DFT results

According to r2SCAN+rVV10, a polar o-phase (Pca21) Hf$_{0.5}$Zr$_{0.5}$O$_{2}$ (100) film with 6 layers of metal ions and vacuum on both sides (P ∥ c, alternating Hf/Zr planes, 1×2 supercell, unpassivated, 1 Ba_Hf + 1 V_O per 51 Å² cell, dopants in the topmost cation layer of the face with the lower pre-doping vacuum level) (remark: not checked against measurements) has a dopant solution energy per Ba atom, rock-salt BaO consumed and monoclinic HfO$_{2}$ released of -1.288 eV per Ba and a dopant-induced change in the vacuum energy difference across the slab (surface with higher E$_{vac}$ before doping minus the opposite surface) of 1.85 eV.
At the r2SCAN on r2SCAN+rVV10 geometries level, a polar o-phase (Pca21) ZrO$_{2}$ (100) film with 6 layers of metal ions and vacuum on both sides (P ∥ c, bare 1×2 slab cell, 1 Ba-for-Zr substitution(s) and 1 O vacancy per 51 Å², dopants mid-film) (remark: not checked against measurements) shows a dopant solution energy per Ba atom, rock-salt BaO consumed and monoclinic ZrO$_{2}$ released of 1.518 eV per Ba and a size of the change in the vacuum-level discontinuity caused by doping of 0.81 eV.